Calculations on zinc telluride (ZnTe) [P6_3/mmc] with AM05 yield a density of electronic states g(E) within roughly 0.2 eV on either side of the Fermi level of 0.273 states/eV per atom, an avg. Fermi velocity v_F of 5.473 10⁵ m/s and an energy relative to zinc blende of 282.4 meV atom⁻¹.